At the hybrid DFT (HSE06) level, the neutral Vac_Ga defect in tetragonal NbV2Ga2 (space group P4/mbm, tetragonal) (30-atom cell, chemical potentials of the pure elements) (remark: doubtful: it includes the strain energy of another functional's geometry) shows a formation energy of 3.51 eV. At the MACE-MPA-0 (machine-learned potential) level, the neutral V_Ni defect in rhombohedral IrNi3Si4 (space group R3, rhombohedral) (32-atom cell, chemical potentials of the pure elements) shows a formation energy of 1.12 eV. At the DFT-LDA level, a neutral As-on-Sb antisite in GaAlAsSb (space group P3m1) (36-atom cell, from the pure elements) (remark: doubtful: it includes the strain energy of another functional's geometry) shows a formation energy of -0.59 eV. According to DFT-LDA, the neutral Sn_Ag defect in hexagonal Ag3Sn (space group P63/mmc, hexagonal) (Sn-rich limit, 24-atom supercell) (remark: doubtful: it includes the strain energy of another functional's geometry) has a formation energy of 0.30 eV. According to PET-OMat-S (machine-learned potential), a neutral Sb interstitial in Au5SiSb (space group P4/mmm) (28-atom cell, from the pure elements) has a formation energy of 1.73 eV. At the DFT (PBEsol) level, a neutral Kr interstitial in Ba2Au5As3 (space group P-4m2) (30-atom cell, from the pure elements) (remark: doubtful: it relaxed to a cell whose proportions differ from the given one's by over 8%) shows a formation energy of 3.38 eV. At the hybrid DFT (HSE06) level, the neutral P_Sb defect (site 6 of 6) in monoclinic In2Ga2PSb3 (space group Cm, monoclinic) (48-atom cell, chemical potentials of the pure elements) (remark: doubtful: it includes the strain energy of another functional's geometry) shows a formation energy of 0.02 eV. At the TM level, the neutral Ca_Pd defect (site 3 of 4) in tetragonal Ca2Pd7GaP3 (space group I-4m2, tetragonal) (26-atom cell, chemical potentials of the pure elements) (remark: doubtful: it includes the strain energy of another functional's geometry) shows a formation energy of 0.65 eV. According to DFT (PBEsol), a neutral Ge-on-Sn antisite (next to 3 Ge and 1 Sn) in Sn3Ge2Si2 (space group P1) (28-atom cell, from the pure elements) has a formation energy of 0.01 eV. According to DFT (r2SCAN), the neutral V_Pt defect (site 1 of 4) in monoclinic Sr3YPt8 (space group Cm, monoclinic) (36-atom cell, chemical potentials of the pure elements) has a formation energy of 2.28 eV. According to hybrid DFT (HSE06), the neutral V_Ti defect in tetragonal BaLaTi2O6 (space group P4/mmm, tetragonal) (30-atom cell, chemical potentials of the pure elements) (remark: doubtful: it includes the strain energy of another functional's geometry) has a formation energy of 6.26 eV. According to DFT (r2SCAN), the neutral V_Au defect in trigonal AuSnSb (space group P3m1, trigonal) (27-atom cell, chemical potentials of the pure elements) (remark: doubtful: the cell, or its vacuum, may be too small for this result) has a formation energy of 0.70 eV. According to hybrid DFT (HSE06), the neutral V_Zr defect (site 2 of 5) in tetragonal Mg3HfZr12 (space group P4/mmm, tetragonal) (32-atom cell, chemical potentials of the pure elements) (remark: doubtful: it includes the strain energy of another functional's geometry) has a formation energy of 2.75 eV. According to DFT (PBEsol), the neutral N_i defect in orthorhombic RhIn5 (space group Pmma, orthorhombic) (Rh-rich limit, 24-atom supercell) has a formation energy of 1.15 eV. At the MACE-MPA-0 (machine-learned potential) level, the neutral Sr_i defect in tetragonal SrPt2Zn4 (space group P42/mnm, tetragonal) (28-atom cell, chemical potentials of the pure elements) shows a formation energy of 3.23 eV. At the optPBE-vdW level, a neutral C interstitial in Ti5TaIn4 (space group P4/mmm) (40-atom cell, from the pure elements) (remark: doubtful: it includes the strain energy of another functional's geometry) shows a formation energy of -1.99 eV. According to revTPSS, the neutral V_Te defect (site 3 of 3) in monoclinic SnGe4S2Te3 (space group Cm, monoclinic) (30-atom cell, chemical potentials of the pure elements) (remark: doubtful: it includes the strain energy of another functional's geometry) has a formation energy of 2.03 eV. According to SOGGA11, the neutral V_Zn defect (5-fold site) in tetragonal Ca2Cu4Zn3Al (space group P-4m2, tetragonal) (30-atom cell, chemical potentials of the pure elements) (remark: doubtful: it includes the strain energy of another functional's geometry) has a formation energy of 0.51 eV. At the PET-OMat-S (machine-learned potential) level, the neutral V_Cs defect in orthorhombic CsNa2Bi (space group Pmmn, orthorhombic) (32-atom cell, chemical potentials of the pure elements) shows a formation energy of 1.26 eV. According to SevenNet-0 (machine-learned potential), a neutral Ag vacancy in PtAu4Ag (space group Cmmm) (36-atom cell, from the pure elements) has a formation energy of 0.71 eV. According to PET-OMat-S (machine-learned potential), the neutral V_Sn defect (next to 4 Ge) in triclinic SnGe4Si (space group P1, triclinic) (24-atom cell, chemical potentials of the pure elements) has a formation energy of 2.16 eV. According to hybrid DFT (HSE06), a neutral N vacancy (next to 3 Ge) in ZrGe5N8 (space group I-4) (28-atom cell, from the pure elements) (remark: doubtful: it includes the strain energy of another functional's geometry) has a formation energy of 2.70 eV. According to DFT (PBEsol), a neutral Sr vacancy in Sr2Zr2Sb2OF2 (space group I4/mmm) (36-atom cell, from the pure elements) has a formation energy of 3.77 eV. At the r²SCAN+SOC level, the neutral V_Ba defect in monoclinic BaPdSb2 (space group P21/m, monoclinic) (32-atom cell, chemical potentials of the pure elements) (remark: doubtful: it includes the strain energy of another functional's geometry) shows a formation energy of 3.93 eV. At the DFT (r2SCAN) level, the neutral Mo_Zn defect in tetragonal MoPd6Zn (space group P4/mmm, tetragonal) (32-atom cell, chemical potentials of the pure elements) shows a formation energy of 2.45 eV. At the rVV10 level, the neutral V_Rh defect in cubic Zr6RhSn (space group Pm-3, cubic) (32-atom cell, chemical potentials of the pure elements) (remark: doubtful: it includes the strain energy of another functional's geometry) shows a formation energy of 3.86 eV. According to SevenNet-l3i5 (machine-learned potential), a neutral Te vacancy (site 1 of 3) in W3MoS5Te3 (space group P3m1) (36-atom cell, from the pure elements) (remark: doubtful: it includes the strain energy of another functional's geometry) has a formation energy of 1.37 eV. According to PET-OMat-S (machine-learned potential), the neutral Te_Cd defect (next to 1 S and 3 Te) in monoclinic Cd2Zn2STe3 (space group Pm, monoclinic) (32-atom cell, chemical potentials of the pure elements) has a formation energy of 2.51 eV. At the SevenNet-0 (machine-learned potential) level, a neutral Mg-on-Hf antisite (site 1 of 2) in MgHf4S8 (space group C2/m) (26-atom cell, from the pure elements) shows a formation energy of 0.71 eV. According to DFT (r2SCAN), the neutral Ga_i defect in tetragonal GaAl3As2Sb2 (space group P-4m2, tetragonal) (32-atom cell, chemical potentials of the pure elements) has a formation energy of 2.52 eV. According to PET-MAD-S 1.6 (machine-learned potential), the neutral In_i defect in rhombohedral BaAu2In (space group R-3m, rhombohedral) (32-atom cell, chemical potentials of the pure elements) has a formation energy of 0.48 eV. At the PET-OMat-S (machine-learned potential) level, a neutral Ga vacancy (site 2 of 2) in In2Ga3N5 (space group Imm2) (30-atom cell, from the pure elements) shows a formation energy of 7.27 eV.